Calculated properties

Fe₄Co [No. 69], (001) plane strained biaxially by -1% by SevenNet-0 (machine-learned potential) (remark: doubtful: it relaxed to a cell whose proportions differ from the given one's by over 8%) => volume 10.5 Å³/atom
ordered MoS₀.₅Te₁.₅ [No. 44], (010) plane strained biaxially by +1% by rev-vdW-DF2 => hole mass (harmonic mean over directions) 1.430 m_e, energy relative to the unstrained cell 2.339 meV/atom, mean in-plane stress, positive in tension 1.650 GPa